{"formula": "monoclinic ordered Ga0.125Al0.875N", "sg": "#8", "case": "C replacing Al (C_Al), an ordered alloy, on the 4b site with 4 N neighbours at a mean 1.89 Å", "xc": "r²SCAN", "shortest C–N separation, defect charge -2 [Å]": 1.50, "C dopant offset from the lattice site at q = -2 [Å]": 1.06, "shortest C–N separation, defect charge -3 [Å]": 1.30, "C dopant offset from the lattice site at q = -3 [Å]": 1.79}